Simulation summary

Within DFT-LDA, a 2D sheet of CdI2-type silicon disulfide (1 layer) is found to have an average electron effective mass of 0.26 m_e.